Calculated properties

A neutral palladium-on-hafnium antisite (site 2 of 2) in D024 HfPd3 (space group P63/mmc) (simulation box of 32 atoms) was studied in r2SCAN+D3(BJ)-ATM, where its average DOS within approximately ±0.4 eV of the Fermi level equals 0.265 states/eV per atom.
Co2In9K (space group P6/mmm) was studied in LAK, where its average DOS within approximately ±0.4 eV of the Fermi level equals 0.322 states/eV per atom.
Ge substituting for Al in TiCuAl4 (space group I4/mmm) (6.25% Ge) was studied in DFT-PBE (remark: doubtful), where its average DOS within approximately ±0.4 eV of the Fermi level equals 0.668 states/eV per atom.
A neutral Sn-on-Fe antisite in VFe2Sn (space group Fm-3m) (32-atom cell) was studied in DFT-r2SCAN (remark: not the ground state; doubtful), where its average DOS within approximately ±0.4 eV of the Fermi level equals 0.744 states/eV per atom, its spin polarization near the Fermi level equals -30.77 %, its cell spin magnetic moment equals 20.06 μB and its largest local spin magnetic moment μ_spin equals 2.005 μB.